Simulation summary

With mBEEF, we obtain for Ag substituting for V in ilmenite-type CuVO3 [R-3] (1 in 8) (remark: doubtful: the moment doesn't fit the electron count, so bands are partly filled on this k-mesh) a computed largest spacing between adjacent energy levels near the Fermi level of 0.431 eV and a computed electronic gap between occupied and empty levels of 0.000 eV.
Calculations on a molybdenum-on-platinum substitution (Mo$_{Pt}$) in A15 PtTi$_{3}$ (sublattice concentration 1/8) with r2SCAN yield a lattice parameter along the a axis of 5.031 Å, an average distance from the dopant site to its 12 nearest neighbors of 2.818 Å and a change in average atomic volume of 0.479 %.
With r2SCAN+SOC, we obtain for Zr substituting for Ca in CaMgY2 [P4mm] (1 in 8) a mean density of states in a window of roughly ±0.4 eV centred on E$_{F}$ of 1.259 states/eV per atom.
Calculations on the (0 0 1) face of Rh$_{2}$Ta [#62] (12.3 Å thick film) with r2SCAN yield a workfunction of 4.23 eV.